Compound  Symmetry  System  Functional  Remark  Result
gaseous Ta(OH)2⁺  -  triplet, cation of: dihydroxotantalum  r2SCAN-D4//ωB97X-D3(BJ)  the singlet is spin-contaminated, so the true gap may differ much; a ground state's spin is unsure  electronic energy of the singlet relative to the triplet 0.09 eV
bixbyite indium oxide  Ia-3  potassium dopant on an indium site (K(In)), -2 charge state on the S6 indium site, excluding phonon scattering by free carriers  r2SCAN + T-matrix and Boltzmann transport  this method missed its lab check on dopants that give free carriers; the defect's scattering is probably a little low; rough, as an atom is too loosely held to be harmonic  threshold defect concentration (lowering the lattice thermal conductivity at 300 K by 10%) 7.3e+19 cm⁻³
Al_Hf–V_O at the head-to-tail 90° (011) DW in o-HfO2 (Pca21)  -  a twin that exchanges b and c, by the operation (a,c,b), charge +1, defect at (0, 0, 0) and (0.25, -0.25, -0.25) of the non-polar parent's cell, 3-fold O site, one defect per 74 Å² of wall, wall moving with oxygen staying in its cation tetrahedron  LDA on r2SCAN+rVV10 geometries  not checked against measurements  barrier for the same area of wall without the defect 0.088 eV
α-quartz germanium dioxide  P3_121  hydrogen–vacancy defect pair (H(i)–v(Ge)), charge -1, atom: O with 1 Ge at 1.68 Å, 1.6 Å from the defect  r²SCAN  -  Bader charge of O (ground state) -1.22 e; change in the Bader charge of O (from the perfect crystal) 0.04 e
isolated neutral Lu–Ir diatomic system  -  ΔE = E_pair − ΣE_atom, lowest electronic state identified  scalar-relativistic CCSD(T)  not checked against measurements; lacks spin-orbit coupling, which matters here; less sure, as one determinant describes the pair poorly  interaction energy (1.2 Å apart) 95.39 eV; interaction energy (1.3 Å apart) 56.40 eV; interaction energy (1.4 Å apart) 32.28 eV; interaction energy (1.5 Å apart) 17.29 eV
gas-phase reaction FeBr2 → FeBr + Br  -  -  a collision-limit estimate on PBE0-D3(BJ)  not checked against measurements; a ground state's spin is unsure  log10 of an upper bound on the high-pressure rate constant in s⁻¹ (200 °C) -28.6; log10 of an upper bound on the high-pressure rate constant in s⁻¹ (300 °C) -20.7; log10 of an upper bound on the high-pressure rate constant in s⁻¹ (400 °C) -15.2
an O vacancy near the interface of Al2O3 on cation-terminated In0.5Ga0.5As(001)  -  4.5 Å into the amorphous Al2O3 from interface 2, the lower cation-terminated (001) face of In0.5Ga0.5As against Al2O3, at a site bonded to 3 Al  r²SCAN  one site in one model; one charge is only metastable; a lower structure may be missing; the same calculation in HSE06 missed its lab check  transition level above valence band of In0.5Ga0.5As (+2/0) 1.77 eV
isolated neutral Cr–Hf diatomic system  -  lowest electronic state found, unrestricted calculation  scalar-relativistic r2SCAN  -  expectation value of S² (0.3 Å apart) 2.02; expectation value of S² (0.35 Å apart) 2.02; expectation value of S² (0.4 Å apart) 0.00; expectation value of S² (0.45 Å apart) 0.00; expectation value of S² (0.5 Å apart) 0.00; expectation value of S² (0.6 Å apart) 0.00
a-InGaZnO4 obtained at a quenching rate of 270 K ps⁻¹  -  In atom (bonded to 6 O; 3.41 Å from the defect) at an O vacancy (charge 0; the missing O was bonded to 1 In, 1 Ga and 2 Zn; nearest metals Zn at 1.7 Å, Zn at 1.7 Å, Ga at 1.7 Å, In at 2.4 Å and In at 3.4 Å)  LAK on r2SCAN geometries  such values missed their lab check, which had only other elements; a learned potential made the glass; includes a lasting rearrangement of the glass  quadrupole coupling C_Q of ¹¹⁵In -197 MHz
Rh(CH3C(O)CHC(CH2)O)(C2H4)2* → Rh(C2H4)2* + CH3C(O)CHC(CH2)O* on Rh(211)  -  -  RPBE//rev-vdW-DF2  -  activation barrier from the adsorbed reactant 0.71 eV
monoclinic zirconia  -  potassium interstitial defect (K(i))  r2SCAN with HSE06 band edges + a polaron self-interaction correction  a lower state may be missing; the host's gap may be too narrow  transition level above valence band (+1/0) 4.50 eV; transition level below conduction band (+1/0) 0.70 eV
electron-induced loss of a singly charged chlorine cation from gas-phase WF2Cl3 leaving neutral WF2Cl2 and 2 free electrons  -  -  B2GP-PLYP-D3(BJ)//ωB97X-D3(BJ)  not checked against measurements  thermochemical threshold energy at 0 K 16.32 eV
intermediate of the gas-phase ligand exchange Pt(acac)2 + SiH2Cl2 → Pt(acac)Cl + SiH2ClOC(CH3)(CHC(CH3)(O))  -  singlet, with both the old and the new bonds; acac: acetylacetonate  ωB97X-D3(BJ)  -  Pt-O distance (bond that the reaction breaks) 2.04 Å; Pt-O Mayer bond order (bond that the reaction breaks) 0.43; Si-Cl distance (bond that the reaction breaks) 2.44 Å; Si-Cl Mayer bond order (bond that the reaction breaks) 0.54; Pt-Cl distance (bond that the reaction forms) 2.30 Å; Pt-Cl Mayer bond order (bond that the reaction forms) 0.65
wurtzite AlN  P63mc  C on N's site next to interstitial H, charge 0, Cs symmetry  PBEsol at r2SCAN's lattice  -  bond length C-H (at the defect) 1.110 Å
Ca interstitial defect in hydrogenated a-C with 36 at.% H  -  net charge +2, mean of per-cell minimum-energy sites  r²SCAN  this method missed its lab check; the glass is a bond-switching model  distance from Ca to its nearest atom 2.14 Å
Mg and Ge co-doped wurtzite AlN (8.33% and 8.33% of cation sites, respectively)  -  unstressed, disorder represented by a single Al40Mg4Ge4N48 quasirandom cell  r2SCAN+rVV10  -  volume per cation site 21.19 Å³; c/a ratio 1.603; mean internal parameter u 0.3815
separation of gas-phase Zr(OH) into neutral Zr and OH fragments  -  -  ωB97M-V//ωB97X-D3(BJ)  not checked against measurements; an atom's spin-orbit lowering may be too small  bond dissociation energy at 0 K 5.18 eV
bare β-Si3N4(0001)  -  surface N atom (bonded to H and 2 Si; 0.4 Å below the adsorbate-free surface's top heavy atom) beside reacted SiMe3(NMe2) (split into C4H11NSi (on N and Si), H (on N) and CH3 (on Si)), coverage 0.67 per nm²  r2SCAN ΔSCF on r2SCAN+rVV10 geometries  its lab check passed, but had no case like this; the surface is metastable, as it has a lower form; other products may be lower  core-level N 1s binding energy (from the vacuum level of the adsorbate-free surface, calibrated to one measured line) 403.74 eV; core-level N 1s binding-energy shift (relative to the substrate's own line) 1.11 eV; initial-state part of the N 1s shift (relative to the substrate's own line) 0.64 eV; final-state (screening) part of the N 1s shift (relative to the substrate's own line) 0.47 eV
gas-phase dissociative electron attachment e⁻ + WCpH → WH + Cp⁻  -  -  B2GP-PLYP-D3(BJ)//ωB97X-D3(BJ)  not checked against measurements  thermochemical threshold energy at 0 K 2.62 eV
gas-phase reaction Hf(NEt2)4 + HF → HfF(NEt2)3 + HNEt2  -  -  transition-state theory on ωB97M-V//PBE0-D3(BJ)  not checked against measurements; the reactants first form a complex; the barrier from the reactants' complex may be much higher  log10 of the rate per molecule in s⁻¹ under 100 Pa of the co-reactant (200 °C) 6.4; log10 of the rate per molecule in s⁻¹ under 100 Pa of the co-reactant (300 °C) 5.6; log10 of the rate per molecule in s⁻¹ under 100 Pa of the co-reactant (400 °C) 5.1
Al7BN8  Cm  tin dopant on an aluminum site (Sn(Al)), ordered-alloy cell, site 4b, N coordination number 4, mean interatomic distance to these N atoms 1.90 Å  r2SCAN with HSE06 band edges  a charge may not be stable; the host's gap may be too narrow; this method missed its lab check  transition level above valence band (+1/0) 3.87 eV; transition level below conduction band (+1/0) 1.22 eV; transition level above valence band (0/-1) 4.04 eV; transition level below conduction band (0/-1) 1.05 eV
α-cristobalite SiO2(101) with 4.9 single silanols per nm²  -  reaction O-Zr(NMe2)3* + H → O-Zr(NMe2)2* + HNMe2 (ligand's removal by a hydrogen atom; following O-H* + Zr(NMe2)4 → O-Zr(NMe2)3* + HNMe2; the grafted Zr is bonded to one O and one OH of the surface), 1.63 nm² cell  RPBE//r2SCAN+rVV10  not checked against measurements; other bonds change too  reaction energy (from the separated reactants to the separated products) -1.21 eV; reaction energy (from the separated reactants to the adsorbed products, before desorption) -1.29 eV; desorption energy of the gaseous product 0.08 eV
amorphous Ga-Zn mixed oxide with a molar Ga-to-Zn ratio of 5:1  -  O atom (bonded to 3 Ga; 3.74 Å from the defect) at interstitial H (charge -1; as a hydroxyl; nearest metals Ga at 2.4 Å, Ga at 2.6 Å, Ga at 2.6 Å, Ga at 2.8 Å and Zn at 2.8 Å)  LAK on r2SCAN geometries  such values missed their lab check; a learned potential made the glass; it may ionize in a larger cell; metals trap two of the electrons, and in HSE06 such forms are almost never as stable as charge +1; includes a lasting rearrangement of the glass  quadrupole coupling C_Q of ¹⁷O 5.86 MHz
Mg-substituted wurtzite ZnO (33.3% cation-site substitution)  -  (0001) epitaxial film, biaxial strain of -2%, alloy modelled by one Zn32Mg16O48 SQS, spatially uniform P reversal passing through hexagonal BN-like layers  HSE06 on r2SCAN+rVV10 geometries  -  computed band gap (at the transition state) 3.52 eV
amorphous multicomponent oxide with In, Ga and Zn cations in a mole ratio of 3:2:1  -  O vacancy (charge +1; the missing O was bonded to 3 In; nearest metals In at 2.1 Å, In at 2.4 Å, In at 3.2 Å, In at 3.3 Å and Ga at 3.5 Å)  HSE06 on r2SCAN geometries  not checked against measurements; a learned potential made the glass; it may ionize in a larger cell; this form is never the stable one in HSE06  standard deviation of the whole ESR pattern from In, Ga and H hyperfine splittings 269.2 mT; standard deviation of the whole ESR pattern from In, Ga and H hyperfine splittings (without the nucleus that adds most) 97.6 mT; participation ratio of the spin (as a share of a cell of about 170 atoms) 0.093
3C-silicon carbide  F-43m  nitrogen dopant on a carbon site (N(C)), +1 charge state, 1 × 10²⁰ defects per cm³, excluding phonon scattering by free carriers  PBEsol (partly with r2SCAN force constants) + T-matrix and Boltzmann transport  the same calculation in r2SCAN missed its lab check on dopants that give free carriers; the defect's scattering is probably a little low; the change in the bonds probably reaches beyond the atoms calculated  lattice thermal conductivity at 300 K (free paths limited by boundaries to 20 nm) 36.7 W/(m K); lattice thermal conductivity at 300 K (free paths limited by boundaries to 100 nm) 109 W/(m K); lattice thermal conductivity at 300 K (free paths limited by boundaries to 1000 nm) 265 W/(m K)
Si0.5Ge0.5(100)-(2×1) slab whose dimer atoms each carry one H  -  Ru atom (in O3Ru; bonded to 3 O, and to Ge of the surface) of reacted RuO4 (split into O3Ru (on Ge and Si) and O (on Si)), 0.82 nm⁻² coverage  r2SCAN+rVV10  one random arrangement of the alloy; other products may be lower  shortest bond length Ru-O 1.67 Å; longest bond length Ru-O 1.96 Å; bond length Ru-Ge (to the surface) 2.55 Å; height above the adsorbate-free surface's top heavy atom 0.9 Å
the reaction cyclo[CCHCHCHCH]* → CHCHCHCHC* on Si-terminated C54-TiSi2(111)  -  -  harmonic transition-state theory on rev-vdW-DF2  this method missed its lab check on barriers; the surface itself rearranges  log10 of the forward rate constant in s⁻¹ (200 °C) -0.6; log10 of the forward rate constant in s⁻¹ (300 °C) 1.9; log10 of the forward rate constant in s⁻¹ (400 °C) 3.7; log10 of the backward rate constant in s⁻¹ (300 °C) 0.8
CO2 on Co/Si-terminated CoSi2(110)  -  -  optB88-vdW//rev-vdW-DF2  the same calculation in rev-vdW-DF2 missed its lab check on binding energies  harmonic free energy of adsorption at 10 Pa (200 °C) 0.57 eV; harmonic free energy of adsorption at 10 Pa (300 °C) 0.83 eV; harmonic free energy of adsorption at 10 Pa (400 °C) 1.08 eV
TiAl3 (titanium trialuminide)  I4/mmm  one Cl atom captured by the Ti monovacancy, 3 Ti and 9 Al neighbouring Cl, after migration of one Al from its own sublattice to that of Ti, energy to create the vacancy included, Cl supplied by Cl2 gas, Ti removed to a pure Ti reservoir  RPBE on rescaled r2SCAN geometries  not checked against measurements  solution energy (without zero-point energy) 3.12 eV; solution energy (with zero-point energy from r2SCAN) 3.15 eV
a-TiO2 slab with 4.1 surface OH per nm²  -  reaction O-H* + Ru(tmm)(CO)3 → O-Ru(CO)3(tmm·H)* (Ru(tmm)(CO)3 = tricarbonyl(trimethylenemethane)ruthenium) at a full inhibitor layer of aniline (bound by aniline + OH* → C6H6N* + H2O; 2.7 per nm²), less one molecule per cell,, cell footprint 1.46 nm²  r2SCAN+rVV10  not checked against measurements; an unconfirmed saddle; one patch of a glass that a learned potential made  transition-state energy (relative to the separated reactants) 0.35 eV; activation barrier (from the adsorbed state) 1.12 eV; shift of the transition-state energy by the inhibitor (inhibited less uninhibited surface, each at its best site) 0.06 eV
isolated neutral O–Ne diatomic system  -  ΔE = E_pair − ΣE_atom, lowest electronic state identified  scalar-relativistic LDA  not checked against measurements  interaction energy (0.7 Å apart) 62.99 eV; interaction energy (0.8 Å apart) 35.42 eV; interaction energy (0.9 Å apart) 20.53 eV; interaction energy (1 Å apart) 12.33 eV; interaction energy (1.1 Å apart) 7.691 eV; interaction energy (1.2 Å apart) 5.021 eV